Simulation summary

Calculations on the etch step *OH + *OH → *O + H2O(g) (H2O forming from OH and a neighbouring OH; once the site has reacted with 2 HCl) on bare anatase TiO2(101) (1.16 nm² cell) with RPBE//r2SCAN+rVV10 (remark: not checked against measurements) yield an energy change on desorption of the gaseous product of 0.14 eV. Calculations on the etch step (*O)3Si(CH3) + HF(g) + HF(g) → (*O)2SiF(CH3) + *OH + HF(g) (HF breaking the Si-O back bond, with a second HF as the proton's relay) on amorphous SiO2 with 4.1 × 10¹⁴ Si-CH3 groups/cm² (at the Si that starts bonded to O at 1.61, O at 1.64, O at 1.66 and C at 1.84 Å, whose 1.66 Å bond breaks, 1.45 nm² cell) with HSE06-D3(BJ)//r2SCAN+rVV10 (remark: not checked against measurements; a better way to the gas may need less; may include the release of crowding strain; one patch of a glass that a learned potential made; one site of one small amorphous model) yield an E_des of the gaseous product of 0.33 eV. Calculations on the reaction Mg(C5H5)2(g) + H* → MgC5H5* + C5H6(g) (exchange with a surface group; the molecule's C atom bonds to the surface group's H atom, and the rest of the molecule stays on the surface) at a surface N atom on H-covered (000-1) surface of GaN (H on three top atoms in four, 1.05 nm² cell) with rev-vdW-DF2//r2SCAN+rVV10 (remark: not checked against measurements; includes a rearrangement after desorption) yield a ΔE_des of the gaseous product of -0.37 eV. Calculations on the reaction SiH4(g) + Cl* → H* + SiH3Cl(g) (exchange with a surface group; the two bonds swap partners) at a surface Si atom on Si(001)-2x1:Cl (2.36 nm² cell) with rev-vdW-DF2//r2SCAN+rVV10 (remark: not checked against measurements; includes a rearrangement after desorption) yield a ΔE_des of the gaseous product of -0.10 eV. Calculations on the etch step (*Ge)GeF3 + HF(g) → *GeH + GeF4(g) (HF breaking the last Ge-Ge back bond; once the site has reacted with 2 HF) on Ge(111), with one H on each top Ge atom (1.25 nm² cell) with RPBE//r2SCAN+rVV10 (remark: not checked against measurements; a better way to the gas may need less; may include the relief of strain in an etched pit; other bonds change too; the product probably lies well above its usual form) yield an E_des of the gaseous product of -0.24 eV. With ωB97M-V//r2SCAN+rVV10, we obtain for the reaction Ge2H6(g) + Cl* → GeH3* + GeH3Cl(g) (exchange with a surface group; the two bonds swap partners) at a surface Ge atom next to Ge on Si(001)-2x1:Cl (2.36 nm² cell) (remark: not checked against measurements; includes a rearrangement after desorption) a ΔE_des of the gaseous product of 0.09 eV. With rev-vdW-DF2//r2SCAN+rVV10, we obtain for the reaction O-H* + Zr(NMe2)4 → O-Zr(NMe2)3* + HNMe2 (first ligand exchange) on hydroxylated monoclinic HfO2(-111), with 2.3 terminal OH and 2.3 bridging OH per nm² (1.31 nm² cell) (remark: not checked against measurements; includes a rearrangement after desorption) a ΔE_des of the gaseous product of -0.16 eV. With HSE06-D3(BJ)//r2SCAN+rVV10, we obtain for the etch step *OH + *OH → *O + H2O(g) (H2O forming from OH and a neighbouring OH; once the site has reacted with 2 HBr) on pristine tetragonal SrTiO3(001) with SrO termination (1.21 nm² cell) (remark: not checked against measurements; the product is barely a minimum) an energy change on desorption of the gaseous product of 1.07 eV. Calculations on the ligand transfer F* + AlCl(CH3)2 → CH3* + AlFCl(CH3), which hands CH3 to a top Ga atom (originally bonded to 3 F and 2 O; already with 1 CH3 in place of as many F) on F-terminated β-Ga2O3(010) (11.6 F/nm²) (1.37 nm² cell) with HSE06-D3(BJ)//r2SCAN+rVV10 (remark: not checked against measurements; includes a rearrangement after desorption; the ligand ends on another atom; the surface is metastable, as it has a lower form) yield an energy change on desorption of the gaseous product of -0.66 eV. With rev-vdW-DF2//r2SCAN+rVV10, we obtain for the etch step *Ni + *F → NiF(g) (the Ni is an adatom, and takes F from the terrace) on NiAl(110) with 1.1 F per nm² on its terrace (0.92 nm² cell) (remark: not checked against measurements; the open-shell product is less sure) an energy change on desorption of the gaseous product of 3.78 eV and a desorption energy of the gaseous product relative to its most stable adsorbed state found of 4.11 eV. Calculations on the reaction O-H* + Hf(NEt2)4 → O-Hf(NEt2)3* + HNEt2 (first ligand exchange) on hydroxyl-terminated α-Al2O3(0001), 15.3 bridging OH per nm² (1.37 nm² cell) with ωB97M-V//r2SCAN+rVV10 (remark: not checked against measurements; includes a rearrangement after desorption; other bonds change too) yield a ΔE_des of the gaseous product of -1.08 eV. Calculations on the etch step (*N)2(*NH)Si(NH2) + H2O(g) → (*N)2(*NH)Si(OH) + NH3(g) (H2O replacing NH2) on non-crystalline Si3N4 with surface concentrations [NH2] = 4.3 nm⁻² and [NH] = 4.3 nm⁻² (at the Si that starts bonded to N at 1.71, N at 1.71, N at 1.81 and N at 1.85 Å, whose 1.71 Å bond breaks, 1.16 nm² cell) with HSE06-D3(BJ)//r2SCAN+rVV10 (remark: not checked against measurements; a better way to the gas may need less; its edge-sharing tetrahedra may be unusually reactive; one patch of a glass that a learned potential made; one site of one small amorphous model; other bonds change too; the surface is metastable, as it has a lower form) yield an E_des of the gaseous product of 0.57 eV. Calculations on the reaction O-H* + HfCp(NMe2)3 → O-Hf(C5H5)(NMe2)2* + HNMe2 (first ligand exchange) on hydroxylated monoclinic ZrO2(001), with 7.5 bridging OH per nm² (1.07 nm² cell) with HSE06-D3(BJ)//r2SCAN+rVV10 (remark: not checked against measurements; includes a rearrangement after desorption) yield an energy required to desorb the gaseous product of -0.23 eV. Calculations on the etch step *MoF4 + *F → MoF5(g) (the Mo is an adatom, and takes F from the terrace) on Mo(110) whose terrace holds 8.0 F atoms per nm² (1.12 nm² cell) with r2SCAN+rVV10 (remark: not checked against measurements; the open-shell product is less sure; the product is barely a minimum) yield an energy change on desorption of the gaseous product of 3.93 eV. Calculations on the reaction SiH2Cl* + H* → SiH2* + HCl(g) (elimination from an adsorbed fragment; the group's Cl leaves with the other site's H, and its Si atom bonds to that site) at an atom of a step's edge and a top atom bonded to it (C-SiH2Cl and Si-H) on 4H-SiC(0001) with single-bilayer steps and hydrogen passivation everywhere but the reaction site (2.62 nm² cell) with r2SCAN+rVV10 (remark: not checked against measurements) yield a ΔE_des of the gaseous product of 0.23 eV. With RPBE//r2SCAN+rVV10, we obtain for the etch step *Ir + *Cl → IrCl(g) (the Ir is an adatom, and takes Cl from the terrace) on Ir(111) whose terrace holds 1.0 Cl atoms per nm² (1.02 nm² cell) (remark: not checked against measurements; the open-shell product is less sure) an energy change on desorption of the gaseous product of 3.96 eV and a desorption energy of the gaseous product relative to its most stable adsorbed state found of 4.88 eV. Calculations on the etch step *RuF3 + *F → RuF4(g) (the Ru is an adatom, and takes F from the terrace) on Ru(0001) whose terrace holds 1.0 F atoms per nm² (1.01 nm² cell) with rev-vdW-DF2//r2SCAN+rVV10 (remark: not checked against measurements; a structure isn't fully relaxed; the open-shell product is less sure) yield an energy change on desorption of the gaseous product of 3.93 eV and a desorption energy of the gaseous product relative to its most stable adsorbed state found of 3.95 eV. Calculations on the reaction Ga(C2H5)3(g) + H* → Ga(C2H5)2* + C2H6(g) (exchange with a surface group; the molecule's C atom bonds to the surface group's H atom, and the rest of the molecule stays on the surface) at a surface P atom on H-capped InP(001)-2×2 (one H on each dimer, 1.39 nm² cell) with r2SCAN+rVV10 (remark: not checked against measurements; includes a rearrangement after desorption) yield a ΔE_des of the gaseous product of -0.14 eV. Calculations on the etch step *AlF + *F → AlF2(g) (the Al is an adatom, and takes F from the terrace) on Al(111) whose terrace holds 0.9 F atoms per nm² (1.10 nm² cell) with RPBE//r2SCAN+rVV10 (remark: not checked against measurements; the open-shell product is less sure) yield an energy change on desorption of the gaseous product of 1.70 eV. Calculations on the etch step *WCl4 + *Cl → WCl5(g) (the W is an adatom, and takes Cl from the terrace) on W(110) whose terrace holds 0.9 Cl atoms per nm² (1.13 nm² cell) with RPBE//r2SCAN+rVV10 (remark: not checked against measurements; its electronic state is in doubt; the open-shell product is less sure) yield a desorption energy of the gaseous product relative to its most stable adsorbed state found of 3.55 eV. With ωB97M-V//r2SCAN+rVV10, we obtain for the ligand transfer F* + SiCl(CH3)3 → Cl* + SiF(CH3)3, which hands Cl to a top La atom (originally bonded to 9 F) on (0001)-oriented LaF3 surface (1.33 nm² cell) (remark: not checked against measurements; includes a rearrangement after desorption) an energy change on desorption of the gaseous product of -0.29 eV. Calculations on the etch step *NbOCl2 + *Cl → NbOCl3(g) (the Nb is an adatom, and takes Cl from the terrace) on Nb(110) whose terrace holds 4.9 Cl atoms per nm² (1.23 nm² cell) with RPBE//r2SCAN+rVV10 (remark: not checked against measurements) yield an energy change on desorption of the gaseous product of 2.11 eV. With HSE06-D3(BJ)//r2SCAN+rVV10, we obtain for the etch step *Ni + *OH + HBr(g) → *Ni-Br + H2O(g) (HBr turning OH into H2O; once the site has reacted with 1 HBr) on clean (100) surface of NiO (1.38 nm² cell) (remark: not checked against measurements; includes a rearrangement after desorption; no Hubbard U) an energy change on desorption of the gaseous product of -0.19 eV. Calculations on the reaction H(g) + H* → H2(g) (abstraction by a radical) at a surface Si atom on H-covered Si(001)-2×1, with one P atom just under the site (2.36 nm² cell) with HSE06-D3(BJ)//r2SCAN+rVV10 (remark: not checked against measurements) yield a ΔE_des of the gaseous product of 0.08 eV. Calculations on the etch step *NH2 + *NH → *N + NH3(g) (NH3 forming from NH2 and a neighbouring NH; once the site has reacted with 3 HF) on clean (10-10) surface of AlN (0.93 nm² cell) with ωB97M-V//r2SCAN+rVV10 (remark: not checked against measurements; a better way to the gas may need less) yield an energy change on desorption of the gaseous product of 2.11 eV.